the reaction MoI3* → MoI2* + I* on Mo(110)
functional: rev-vdW-DF2
remark: this method missed its lab check; a bond is so stretched that an adsorbate may be little more than its pieces; the barrier may be too low, as DFT didn't follow the whole path
forward activation barrier from the adsorbed reactant: 0.14 eV

hydroxylated α-cristobalite SiO₂(101) with 4.9 single silanols per nm², reaction Hf-O-H* + SiCl4 → Hf-O-SiCl3* + HCl (next cycle's ligand exchange; following O-H* + HfCl4 → O-HfCl3* + HCl and then O-HfCl3* + H2O → O-HfCl2(OH)* + HCl and then O-HfCl2(OH)* + H2O → O-HfCl(OH)2* + HCl and then O-HfCl(OH)2* + H2O → O-Hf(OH)3* + HCl; the grafted Hf is bonded to one O and one OH of the surface), 1.63 nm² cell
functional: transition-state theory on r²SCAN+rVV10
remark: this method missed its lab check on barriers
base-10 logarithm of the per-site rate (s⁻¹, per free site) of barrier crossing from the gas at 1 Torr and 100 °C: 2.6
base-10 logarithm of the per-site rate (s⁻¹, per free site) of barrier crossing from the gas at 1 Torr and 200 °C: 2.2
base-10 logarithm of the per-site rate (s⁻¹, per free site) of barrier crossing from the gas at 1 Torr and 300 °C: 2.0
base-10 logarithm of the per-site rate (s⁻¹, per free site) of barrier crossing from the gas at 1 Torr and 400 °C: 1.9
log10[k(100 °C)/s⁻¹], starting from an intermediate: 0.1
log10[k(200 °C)/s⁻¹], starting from an intermediate: 2.7